intermetallic Nb<sub>2</sub>MnIn in P4/mmm, no. 123
functional: GAM
calculated energy band gap: 0.00 eV